DFT results

Task: estimate the DD-RSH-CAM result for a Hf-for-Zr substitution (HfZr) in zirconium(IV) oxide (ZrO2) [#29] (remark: this charge state isn't settled).
Answer: minimum Hf–O interatomic distance in charge state +2 2.00 Å and Hf displacement from the ideal lattice site, charge state +2 0.30 Å